r2SCAN+rVV10 run on TiSi-terminated Mn5Si3-structured Ti5Si3 (0001)–Fe (110) interface finished: spacing = 1.79 Å
r2SCAN+rVV10 run on orthorhombic perovskite-structured CaTiO3 (100)–Ag (001) interface finished: spacing = 2.18 Å
r2SCAN+rVV10 run on Au(111) on ScPO4(100) (zircon structure) finished: spacing = 2.49 Å
r2SCAN+rVV10 run on wolframite-structured ZnWO4 (010)–Ti (0001) interface finished: spacing = 0.95 Å
r2SCAN+rVV10 run on X1 oxyorthosilicate-structured La2SiO5 (100)–CuPd (110) interface finished: spacing = 2.29 Å